Simulation summary

* PbO (lead(II) oxide), two-dimensional structure: DFT (LDA) calculated min. direct gap 2.586 eV